{"formula": "GaP", "sg": "F-43m", "case": "in tension along [110], other stresses relaxed", "xc": "r²SCAN", "Ga-P bond length (most elongated bond of this type) under a tensile strain of 12.5% [Å]": 2.486, "Ga-P bond length (most elongated bond of this type) under a tensile strain of 15% [Å]": 2.516, "Ga-P bond length (most elongated bond of this type) under a tensile strain of 17.5% [Å]": 2.546, "Ga-P bond length (most elongated bond of this type) under a tensile strain of 20% [Å]": 2.577, "Ga-P bond length (most elongated bond of this type) under a tensile strain of 22.5% [Å]": 2.609, "Ga-P bond length (most elongated bond of this type) under a tensile strain of 25% [Å]": 2.636}